{"formula": "ordered Ba0.5Sr0.5F2", "sg": "No. 141", "case": "at T = 300 K", "xc": "r²SCAN", "cubic forces at classical thermal displacements percent of harmonic": 22, "four phonon percent of heat carrying phonons scattering": 8, "tunnelling percent of conductivity": 8}
{"formula": "molysite (FeCl3)", "sg": "R-3", "case": "at 300 K", "xc": "r2SCAN+U+rVV10", "cubic forces at classical thermal displacements percent of harmonic": 19, "four phonon percent of heat carrying phonons scattering": 10, "tunnelling percent of conductivity": 5}